Computed values

| crystal | symmetry | case | method | remark | result |
|---|---|---|---|---|---|
| WSi2 | I4/mmm, tetragonal | C11b structure, in tension along [101], other stresses relaxed | r2SCAN | past the first instability in r2SCAN | transverse strain perpendicular to the loading direction and to [010] at 12.5% tensile strain -1.2 %; transverse strain perpendicular to the loading direction and to [010] at 15% tensile strain -1.3 %; transverse strain perpendicular to the loading direction and to [010] at 17.5% tensile strain -1.5 % |
| a-InGaO (In:Ga = 1:5) | - | Ga atom (bonded to 4 O at 1.81 to 1.87 Å), defect-free, quenched sample 1 | r2SCAN | such values missed their lab check; a learned potential made the glass | C_Q (e²qQ/h) of ⁷¹Ga -15.0 MHz; quadrupolar asymmetry parameter ηQ 0.39 |
| substitutional Se on the N site (Se_N) in freestanding monolayer h-BN | - | - | rev-vdW-DF2 | such values missed their lab check | trap level Et − Ev (+/0) 2.20 eV; position of the +1/0 defect transition level relative to E_vac -3.77 eV; acceptor ionization energy (0/-) 3.65 eV; position of the 0/-1 defect transition level relative to E_vac -2.33 eV |
| cleavage of the LaCl2–NCO bond in gas-phase LaCl2(NCO) | - | - | CCSD(T)//ωB97X-D3(BJ) | not checked against measurements | dissociation energy at 0 K 5.27 eV |
| uncovered (111) face of CoSi2 with a terminal silicon–cobalt–silicon trilayer | - | reacted SiHMe3 (split into C3H9Si (on Co) and H (on Co and Si)), coverage 0.91 per nm² | r2SCAN on r2SCAN+rVV10 geometries | other products may be lower | work function Φ of the adsorbate/substrate system 4.89 eV |
| amorphous Al2O3 with 7.2×10¹⁴ F atoms/cm² | - | reaction Al(C2H5)2* + F* + Zn(C2H5)2(g) → Al(C2H5)3* + ZnF(C2H5)(g) at a top Al atom (originally bonded to 2 O and 2 F), 1.11 nm² cell | r2SCAN+rVV10 | not checked against measurements; a state may be metastable; one patch of a glass that a learned potential made; the surface is metastable, as it has a lower form | energy change on ligand uptake 2.25 eV |
| amorphous HfO2 capacitor with TaN(001) electrodes and 4.8 excess O atoms per nm² | - | O atom (bonded to 2 Ta at 2.16 to 2.23 Å and 2 Hf at 2.22 to 2.31 Å; 1.8 Å from the defect's centre; 1.9 Å into the amorphous HfO2 from the electrode's outer plane) at an O vacancy (2.0 Å into the amorphous HfO2 from the electrode's outer plane) in a stack | LAK ΔSCF on r2SCAN geometries | atoms' shifts narrowly missed their lab check; one small model of the interface; the stack has a lower, rebuilt form; includes a wider rearrangement of the stack; atoms move off their sites; a lower structure may be missing; the shift's zero is unsure by a few tenths of an eV | O 1s BE shift (reference: mean peak position in defect-free amorphous HfO2, 3–5.5 Å from the metal) -0.38 eV |
| Ce-doped monoclinic HfO2 (P21/c) with 12.5% of the cations substituted and the dopants clustered on neighboring sites | - | stress-free, Hf28Ce4O64 cell | r2SCAN+rVV10 | - | Z*(Ce), mean 5.47 e; Z*(Hf), mean 5.21 e; Z*(O), mean -2.62 e |
| Ti(C2H5)(CH3)Cl2* → Ti(CH3)Cl2* + C2H5* reaction on aluminum-terminated γ-TiAl(110) | - | - | rev-vdW-DF2 | - | r(Ti···C) of the scissile bond in the transition structure 3.77 Å; magnitude of the TS imaginary frequency with the slab atoms held fixed 59 cm⁻¹; net charge on the adsorbate at the saddle point (Bader partitioning) -1.92 e; zero-point energy correction to the forward activation energy -0.07 eV |
| the gas-phase dissociative electron attachment e⁻ + TiOBr2 → TiOBr + Br⁻ | - | - | r2SCAN-D4//ωB97X-D3(BJ) | not checked against measurements | thermochemical threshold Eth(0 K) 0.78 eV |
| amorphous InGaZnO4 bearing 6.9 OH groups per square nanometer | - | surface Ga atom (bonded to 4 O, and to O of the adsorbate; 2.7 Å below the adsorbate-free surface's top heavy atom) beside the adsorbed product of the step O-MoO2Cl* + H2O → O-MoO2(OH)* + HCl (earlier: MoO2Cl2 binds at O-H and loses Cl as HCl), coverage 0.86 per nm² | r2SCAN+rVV10 | one small patch, and a learned potential made the glass; the surface is metastable, as it has a lower form; the product may have lower forms | Ga-O bond length (min) 1.83 Å; d_max(Ga–O) 1.93 Å; length of the Ga-O bond to the adsorbed species 2.19 Å |
| non-crystalline AlN | - | reaction Al-N + HBr → Al-Br + H-N of one molecule with one Al-N bond, mean over 3 typical bonds | r2SCAN on r2SCAN+rVV10 geometries | the same calculation in r2SCAN+rVV10 missed its lab check on reaction energies; a learned potential made the glass; the search is unsure in glasses with a metal; at some sites the attacked bond doesn't fully break; at some sites it includes a lasting rearrangement of the glass | reaction energy relative to the gas-phase molecule and the pristine glass (negative = exothermic) 3.88 eV |
| amorphous InGaZnO_x (In/Ga/Zn molar ratio 3/1/2) | - | Ga atom (bonded to 4 O at 1.84 to 1.87 Å), defect-free, quenched sample 6 | r2SCAN with semicore states | such values missed their lab check; a learned potential made the glass | C_Q (e²qQ/h) of ⁷¹Ga 9.3 MHz |
| InP | F-43m | Tl on In's site at the antiphase boundary on (110), after sliding sideways from the ideal structure, charge 0 | HSE06 on r2SCAN geometries | not checked against measurements | E_seg at the site nearest the fault plane, negative for binding -0.289 eV |
| reaction TiCpCl2* → TiCl2* + (Cp)* on Si-terminated C49-TiSi2(021) (axes a < c < b) | - | - | harmonic transition-state theory on optB88-vdW//rev-vdW-DF2 | the same calculation in rev-vdW-DF2 missed its lab check on barriers; a much lower path may exist; DFT didn't follow the whole path | log₁₀(k_−1/s⁻¹), reverse step, per site with θ = 1 for each reacting adsorbate, T = 300 °C 8.0 |
| CCHC on Ir(111) | - | - | r2SCAN+rVV10//rev-vdW-DF2 | the same calculation in rev-vdW-DF2 missed its lab check | formation energy ΔEf with respect to gaseous CH4 and H2 4.07 eV |
| gaseous C6H5Br | - | name: bromobenzene | binary-encounter-Bethe (BEB) theory on Hartree-Fock orbitals with an ωB97M-V threshold | not checked against measurements | electron-impact TICS at 70 eV 15.9 Å²; electron-impact TICS at 100 eV 15.4 Å²; electron-impact TICS at 200 eV 12.0 Å²; electron-impact TICS at 500 eV 6.99 Å²; electron-impact TICS at 1000 eV 4.22 Å² |
| dissociation of adsorbed N2H4 into adsorbed NH2NH and H on Mo(110) with 2.3 preadsorbed Cp ligands per nm² | - | 1.75 nm² cell | harmonic transition-state theory on optB88-vdW//rev-vdW-DF2 | the same calculation in rev-vdW-DF2 missed its lab check on clean surfaces' barriers; the barrier may be too high, as the path starts above the reactants' lowest state; any barrier to entering the layer is left out | log10 of the reactive uptake coefficient at 300 °C, excluding site blocking by the layer 0.0 |
| surface-bound CHC on the (10-15) facet of ruthenium | - | 1.35 nm² cell | optB88-vdW//rev-vdW-DF2 | - | integral formation energy per adsorbate at 0.7 nm⁻², CH4(g)/H2(g) references 1.40 eV; integral formation energy per adsorbate at 3.0 nm⁻², CH4(g)/H2(g) references 1.58 eV; integral formation energy per adsorbate at 4.4 nm⁻², CH4(g)/H2(g) references 1.71 eV; integral formation energy per adsorbate at 5.9 nm⁻², CH4(g)/H2(g) references 1.83 eV; integral formation energy per adsorbate at 7.4 nm⁻², CH4(g)/H2(g) references 1.98 eV; integral formation energy per adsorbate at 8.1 nm⁻², CH4(g)/H2(g) references 2.13 eV |
| layered hexagonal (held flat) GaN with Ca on 4.17% of the cation sites and Ti on 4.17% of the cation sites | - | stress-free, one quasi-random Ga44Ca2Ti2N48 cell | r2SCAN+rVV10 | not checked against measurements | unit-cell parameter a 3.339 Å; lattice constant c 4.667 Å |
| Si0.5Ge0.5(100) surface with OH bound to the Si atom and H to the Ge atom of each dimer, on alternating sides of the row | - | O atom (in C5H8O2; bonded to H and C; donating an H bond to O) of reacted acetylacetone (enol) (inserted into a surface Ge-Si bond), coverage 0.82 per nm² | r2SCAN ΔSCF on r2SCAN+rVV10 geometries | not checked against measurements; one random arrangement of the alloy; other products may be lower | core-level O 1s binding-energy shift (relative to O bonded to H and C in gaseous Hacac) -1.35 eV; initial-state part of the O 1s shift (relative to O bonded to H and C in gaseous Hacac) -0.09 eV; final-state (screening) part of the O 1s shift (relative to O bonded to H and C in gaseous Hacac) -1.26 eV |
| aqueous cleavage of the Si-H bond of Si(SiH3)(CH3)(OH)-H (a cluster model of silicon with carbon) by F⁻ | - | 3 further explicit waters, etchant at 1 mol/L, an alternative to the lowest path found, associative path | DLPNO-CCSD(T)/CBS//B3LYP-D4 plus ωB97M-V/SMD solvation | this method missed its lab check | largest free energy barrier at 25 °C measured from the reactants or any preceding minimum 96.3 kJ/mol |
| polar orthorhombic HfO2 | Pca2_1, orthorhombic | Si_Hf defect | HSE06 | this charge state isn't settled | minimum Si–O interatomic distance in charge state +4 1.69 Å; displacement of Si from the lattice site in charge state +4 0.71 Å; minimum Si–O interatomic distance in charge state +2 1.72 Å; displacement of Si from the lattice site in charge state +2 0.38 Å; minimum Si–O interatomic distance in charge state 0 1.75 Å; displacement of Si from the lattice site in charge state 0 0.27 Å |
| β-Si3N4 | P63/m | H on N's site, 2c (on the threefold axis) N site, neutral, H relaxed off the site, 1e20 defects/cm³, 300 K, relaxation-time approximation | r2SCAN + T-matrix and Boltzmann transport | this method missed its lab check; this method makes the pure crystal's conductivity far too high; rough, as an atom is too loosely held to be harmonic | phonon frequency at 50% cumulative lattice thermal conductivity 3.5 THz; phonon mean free path at 50% cumulative thermal conductivity 150 nm |